When LiCa$_2$Ag$_3$ (space group P$\bar{3}$m1, No. 164) is calculated with DFT-r2SCAN (remark: doubtful: the cell and its end members may not have kept one structure), the alloy formation enthalpy from the Pm$\bar{3}$m parent compounds LiAg and CaAg is 43 meV/atom.